DFT results

* TaNb<sub>2</sub>MoS<sub>8</sub> (space group P-6m2), neutral niobium self-interstitial, 48-atom cell, from the pure elements: DFT (LDA) (remark: doubtful: it includes the strain energy of another functional's geometry) formation enthalpy -2.88 eV
* CaLa<sub>2</sub>CoBi (space group P4/mmm), neutral calcium-on-lanthanum antisite defect, 30-atom cell, from the pure elements: DFT (PBEsol) formation enthalpy 0.38 eV
* LaY3O6 (space group R3), neutral Y vacancy (site 1 of 3), 30-atom cell, from the pure elements: DFT (r2SCAN) formation enthalpy 14.28 eV
* FeIr<sub>4</sub>Al<sub>3</sub> (space group P4/mmm), neutral missing iron atom, 32-atom cell, from the pure elements: rVV10 (remark: doubtful: it includes the strain energy of another functional's geometry) formation enthalpy -0.25 eV